First-principles data

Compound & Space group & System & Functional & Result \\
\hline
orthorhombic Ti3B4 & Immm, orthorhombic & (100) slab, d_slab = 6.0 Å & PBEsol & work function φ 4.06 eV \\
RhNi & I41/amd & (100) surface, 7.2 Å film & LDA & average DOS within approximately ±0.2 eV of the Fermi level 1.926 states/eV per atom \\